Computed values

ordered VW0.5Mo0.5 in Fm-3m, cubic by PET-MAD-S 1.6 (machine-learned potential) → formation energy from the elements -0.12 eV/atom
AuAgIr2Lu4C2 in I4/mmm, tetragonal by PBEsol+SOC → formation energy from the elements -0.62 eV/atom
Sb3GaAlN5 in R3m by PBEsol (remark: doubtful: two programs disagree under PBEsol) → formation energy from the elements 0.09 eV/atom
Mn2SnS4 in Cmmm by HSE06 → formation energy from the elements -0.86 eV/atom
Ag2Ba in P6/mmm, hexagonal by RPA@r²SCAN → formation energy from the elements -0.26 eV/atom
scandium pyrosilicate (Sc2Si2O7) in P21/c, monoclinic by r2SCAN → formation energy from the elements -3.44 eV/atom
ordered In0.5Al0.5P0.5As0.5 in Cm, monoclinic by LDA → formation energy from the elements -0.38 eV/atom
Sr3N2 in C2/m by BLYP (remark: doubtful: it includes the strain energy of another functional's geometry) → formation energy from the elements -0.83 eV/atom; vs experimental value: Sr3N2 (phase not stated): formation enthalpy = -382 kJ/mol, or -0.791 eV/atom
ordered Hf1.5Zr0.5Rh in P4/mmm, tetragonal by PET-MAD-S 1.6 (machine-learned potential) → formation energy from the elements -0.60 eV/atom
Ba2SiSe4 in P21/m by r²SCAN+D3(BJ)-ATM → formation energy from the elements -1.72 eV/atom
Li2LaS3 in P-3m1 by r2SCAN → formation energy from the elements -1.55 eV/atom
CuIrTa in Cmcm, orthorhombic by LDA → formation energy from the elements -0.37 eV/atom
Mg3Ba3Sb2AsH3 in R3, rhombohedral by HSE06 → formation energy from the elements -0.89 eV/atom
ordered Ga0.25Al0.75As0.25Sb0.75 in R3m, rhombohedral by r2SCAN → formation energy from the elements -0.32 eV/atom
Ca2BN2Cl in R-3m by PET-OMAD-S (machine-learned potential) → formation energy from the elements -1.60 eV/atom
SbAsO4 in I41/a, tetragonal by r²SCAN+rVV10 → formation energy from the elements -1.38 eV/atom